Crystal & System & Functional & Remark & O 1s XPS binding energy shift vs. the mean over O atoms in the defect-free film [eV] \\
\hline
a-InGaZnO$_4$ cooled at a rate of 270 × 10¹² K/s & O atom (neighbours In at 2.05 Å (which has 5 O), In at 2.08 Å (5 O), Zn at 2.14 Å (5 O)), defect-free quenched configuration #4 & HSE06 ΔSCF on r²SCAN geometries & not checked against measurements; a learned potential made the glass & -0.77 \\